First-principles data

crystal & space group & system & method & remark & result \\
\hline
metathesis reaction MoO$_2$Br$_2$ + TiCl$_4$ → MoO$_2$BrCl + TiBrCl$_3$ in the gas phase & - & - & transition-state theory with Eckart tunneling on ωB97M-V//ωB97X-D3(BJ) & not checked against measurements; a lower saddle may exist & decadic logarithm of the reaction rate constant in cm³ per molecule per second at 100 °C in the high-pressure limit -19.6; decadic logarithm of the reaction rate constant in cm³ per molecule per second at 200 °C in the high-pressure limit -18.8; decadic logarithm of the reaction rate constant in cm³ per molecule per second at 300 °C in the high-pressure limit -18.2; decadic logarithm of the reaction rate constant in cm³ per molecule per second at 400 °C in the high-pressure limit -17.8 \\
hydroxylated monoclinic HfO2(-111), with 2.3 terminal OH and 2.3 bridging OH per nm² & - & reaction O-H* + O-Zr(NMe2)3* → (O)2Zr(NMe2)2* + HNMe2 (later ligand exchange; following O-H* + Zr(NMe2)4 → O-Zr(NMe2)3* + HNMe2; the grafted Zr is bonded to two O of the surface), 1.31 nm² cell & RPBE//r2SCAN+rVV10 & r2SCAN+rVV10 missed its lab check on barriers; other bonds change too; the path ends above the lowest product, and the step's own rise may be far lower & effective energy barrier including the desorption step (largest climb from any state to any later state) 1.35 eV \\
the transition state of the gas-phase protolysis Ni(dmap)2 + N2H4 → Ni(NH2NH)(dmap) + Hdmap & - & singlet path; Hdmap: 1-dimethylamino-2-propanol, dmap: 1-dimethylamino-2-propoxide & ωB97X-D3(BJ) & spin-contaminated & bond-forming H···O distance 1.13 Å; Mayer bond index for the forming H-O bond 0.60 \\
Si$_2$Zr & #63 & $\mathrm{B_{i}}$, minimum-energy B_Si kick-out configuration, B adjacent to 3 Si, Si host atoms displaced from lattice sites, B delivered from B$_2$H$_6$ with release of H$_2$ & PBEsol on rescaled r2SCAN geometries & not checked against measurements & solution energy without ZPE correction 2.42 eV; E$_{sol}$ incl. r2SCAN ZPE 2.08 eV \\
α-GaN & - & $\mathrm{Rh_{Ga}}$, charge 0, spin 1, about C3v symmetry, nucleus: Ga with 4 N at 1.94 to 1.96 Å, 3.22 Å from the atom with the most spin, mean of 3 alike & PBEsol on HSE06 geometries & the isotropic part lacks core polarization & isotropic hf interaction constant a of ⁶⁹Ga 22.1 MHz; ⁶⁹Ga anisotropic hyperfine parameter b (A∥ = a + 2b) 1.56 MHz \\
Si–Si bond breaking in SiH$_3$–SiH$_3$ by the F⁻ ion in aqueous medium, a molecular cluster model of silicon & - & 6 extra explicit H2O, [etchant] = 1 M, direct, adduct-free alternative to the lowest pathway found & PBE0-D3(BJ)/SMD//B3LYP-D4 & this method missed its lab check; rough, as a constrained structure stands in for a saddle & overall free-energy barrier ΔG‡ (25 °C, largest climb from the reactants or any earlier minimum) 104.2 kJ/mol \\
dissociative (e,2e) ionization of gas-phase Ta(SH)$_5$ to SH⁺ and neutral Ta(SH)$_4$ & - & - & CCSD(T)//ωB97X-D3(BJ) & not checked against measurements & thermodynamic threshold (T = 0 K) 12.91 eV \\
tetragonal O$_3$SrTi & - & $\mathrm{Rh_{Ti}}$, total magnetic moment 2 μB for q = +1 and 1 μB for q = 0 & hybrid DFT (HSE06) & depends on the cell's size; may include a distortion of the host itself & mass-weighted displacement ΔQ between charge states +1 and 0 1.76 amu^½ Å; maximum atomic displacement between charge states +1 and 0 0.10 Å \\
AlCo & #221 & biaxial tension, ε$_{xx}$ = ε$_{yy}$, σ$_{zz}$ = 0, z ⊥ (110) & DFT (r2SCAN) & run without spin, though a magnetic state lies lower at the highest stress & average biaxial true stress at 12% equibiaxial strain 26.7 GPa; average biaxial true stress at 13.1% equibiaxial strain 27.0 GPa; average biaxial true stress at 14% equibiaxial strain 26.8 GPa; average biaxial true stress at 15% equibiaxial strain 26.3 GPa; average biaxial true stress at 16% equibiaxial strain 25.6 GPa \\
amorphous Si$_2$N$_2$O with surface concentrations [NH$_2$] = 1.7 nm⁻², [OH] = 3.4 nm⁻² and [NH] = 3.4 nm⁻² & - & etch step (*N)(*O)2SiF + HF(g) + H2O(g) → (*N)(*O)SiF2 + *OH + H2O(g) (HF breaking the Si-O back bond, with H2O as the proton's relay), reacting Si with initial Si–F 1.59 Å, Si–O 1.62 and 1.62 Å and Si–N 1.70 Å, 1.62 Å bond cleaved, 1.18 nm² supercell & transition-state theory on HSE06-D3(BJ)//r2SCAN+rVV10 & r2SCAN+rVV10 missed its lab check on barriers; a higher saddle may lie on the way; a lower path may exist; its edge-sharing tetrahedra may be unusually reactive; one patch of a glass that a learned potential made; one site of one small amorphous model; the surface is metastable, as it has a lower form & log10 of the elementary-step rate constant in s⁻¹ from the adsorbed state at T = 25 °C -26.9; log10 of the elementary-step rate constant in s⁻¹ from the adsorbed state at T = 250 °C -10.4; log10 of the elementary-step rate constant in s⁻¹ from the adsorbed state at T = 600 °C -1.6 \\
the gas-phase oxidative addition Ir(acac) + CH4 → IrH(acac)(CH3) & - & acac: acetylacetonate & PBE0-D3(BJ)//ωB97X-D3(BJ) & the same calculation in ωB97M-V missed its lab check on activation energies & ΔH$_{TS}$ (298 K, singlet, step 2 of 2, vs. separated reactants) -85.8 kJ/mol \\
single In adatom on the Ni(100) surface & - & - & r2SCAN+rVV10 & this method missed its lab check on barriers & hopping barrier along the easiest diffusion direction 0.322 eV \\
C substituting for Si at the coincidence interface of Si-terminated NiSi2(111) with Ta-terminated WC-type TaN(0001) & - & one solute atom per 0.88 nm², matched at 7:12 surface cells, rotated by 10.9°, TaN strained by -1% and -1% & RPBE & the same calculation in r2SCAN missed its lab check; an idealized interface, with no sites tried inside the TaN; the conductor would break within itself first & Rice-Wang change in cleavage work per impurity atom (negative when embrittling), impurity left on the TaN side of the cleaved interface -1.17 eV \\
[TiCl$_5$(H$_2$O)]²⁻(aq) & - & octahedral, one unpaired electron & ωB97M-V/SMD//B3LYP-D4 with no outer waters & - & q$_{IAO}$(Ti) 1.05 e; IAO atomic charge averaged over the Cl ligands -0.64 e; q$_{IAO}$(H2O ligand) 0.13 e; most positive H atomic charge (IAO) 0.425 e; spin density condensed to the titanium atom 0.97 \\
Mo & #229 & Zn impurity on the (110) surface, unreconstructed vicinal (5 4 -1) surface, steps along [1-11], terrace width 11.5 Å, one Zn atom per 8.1 Å of step length & DFT (PBEsol) & the same calculation in r2SCAN+rVV10 missed its lab check & E$_{terrace}$ − E$_{step}$ (total energies at the most stable site of each kind, positive if the step is preferred) 0.27 eV; change in step energy per unit length on moving Zn from the terrace to the step -33 meV/Å; log10 enrichment factor of the preferred step site over the preferred terrace site from dilute-limit Boltzmann statistics at 25 °C 4.5; log10 enrichment factor of the preferred step site over the preferred terrace site from dilute-limit Boltzmann statistics at 200 °C 2.8; log10 enrichment factor of the preferred step site over the preferred terrace site from dilute-limit Boltzmann statistics at 400 °C 2.0 \\
unsupported (100) nanosheet comprising 6 cationic layers of orthorhombic Pca21-ZrO$_2$ & - & polar axis c, bare 1×2 supercell (51 Å²), 1 La_Zr and 1 F_O in the outermost cation layer & r2SCAN on r2SCAN+rVV10 geometries & not checked against measurements; the doped film is only metastable & solution energy of La taking up hexagonal La$_2$O$_3$ and HF and giving off monoclinic ZrO$_2$ and H$_2$O -2.358 eV per La; change in vacuum-level offset upon doping (face nearer the dopants minus far face) -0.78 eV \\
(001)-oriented SnF$_4$ surface & - & reaction Sn* + 4 F* + 2 NH3(g) → Sn vacancy + SnF2(NH2)2(g) + 2 HF(g) at a top Sn atom (originally bonded to 6 F), surface unit cell of 1.65 nm² & r2SCAN+rVV10 & this method missed its lab check on which materials etch & overall energy of reaction per atom etched 5.37 eV \\
the reaction Al(N(CH3)2)2(Cp)* → Al(N(CH3)2)2* + (Cp)* on Al/Rh-terminated RhAl(110) & - & - & r2SCAN+rVV10//rev-vdW-DF2 & the same calculation in rev-vdW-DF2 missed its lab check; an adsorbate's ring lies on the surface, and has nearly left its metal; an earlier saddle may be higher & forward activation barrier from the adsorbed reactant 0.26 eV \\
ordered Hf$_{0.5}$Zr$_{0.5}$O$_2$ & #7 & $\mathrm{Ga_{Hf}}$-$\mathrm{N_{O}}$ pair, polar orthorhombic phase, Hf and Zr in alternate (001) planes, charge +3, at a 3-fold site of O, C1 symmetry, local vibrational mode: the 2nd highest of 2 found about its light atoms, an asymmetric O-N-O stretch & PBEsol at r2SCAN's lattice & its lab check passed, but had no case like this; further local modes may be missing & harmonic frequency 995 1/cm \\
fragmentation of surface-bound Mo(NH)(PF$_3$) into surface-bound Mo(PF$_3$) and NH on the (001) face of beta-Mo$_2$N terminated by molybdenum and nitrogen & - & - & rev-vdW-DF2 & this method puts whole depositions too far uphill & reaction energy at infinite separation of the adsorbed species 0.31 eV \\
polar orthorhombic (Pca21) Hf0.5Zr0.5O2 with Ba on 6.25% of the cation sites and compensating vacancies on 3.12% of the O sites & - & (001) film at -2% biaxial strain, one quasi-random Hf15Zr15Ba2O62 cell, uniform polarization reversal with oxygen crossing the cation planes, through Pbcm & DFT (LDA) & not checked against measurements & polarisation switching barrier 118.2 meV per formula unit; end-point energy difference of the switching path (final minus initial) at fixed dopant arrangement -0.7 meV per formula unit; ferroelectric polarization P$_s$ along c, half of the total reversal 2P_s 58.9 μC/cm2 \\
(10-10) α-quartz SiO$_2$ bearing 7.6 vicinal OH groups per nm² & - & etch step (*O)3Si(OH) + HF(g) + HF(g) → (*O)3SiF + HF(g) + H2O(g) (HF replacing OH, with a second HF as the proton's relay), 1.31 nm² supercell & HSE06-D3(BJ)//r2SCAN+rVV10 with a CCSD(T) cluster correction & r2SCAN+rVV10 missed its lab check on barriers & E(TS) − E(separated reactants) 0.17 eV \\
Ru(0001), with a quarter layer of O in hcp hollows (2×2) & - & band of the antisymmetric C-H stretch of CH3 bonded to C (the higher in wavenumber of 2 such; one mode per cell) at the reacting site after the step ZnEt2 → ZnEt* + Et*, 1.0 nm² supercell & DFT (PBEsol) & such values missed their lab check in r2SCAN+rVV10; the product may have lower forms & harmonic vibrational frequency 3026 1/cm \\
Ge-Ge bond cleavage in Ge(GeH$_3$)(OH)$_2$-GeH$_3$ (a cluster model of germanium) by OH⁻ in aqueous solution & - & associative pathway, 2 additional explicit waters, etchant concentration 1 mol/L & ωB97M-V/SMD//B3LYP-D4 & this method missed its lab check & ΔE$_{elec}$ of the reactant complex vs. separated reactants -54.0 kJ/mol; electronic energy ΔE of the first TS (formation of the germanium-oxygen bond) with the isolated reactants as zero -35.0 kJ/mol; electronic energy change from the separated reactants to the first intermediate (adduct) -48.7 kJ/mol; relative electronic energy of TS2 (Ge–Ge scission, separated reactants = 0) -19.9 kJ/mol; E$_{el}$(INT2, bond cleaved, new group on the center) − E$_{el}$(separated reactants) -27.4 kJ/mol; TS3 electronic energy (H transfer, vs. free reactants) 15.0 kJ/mol \\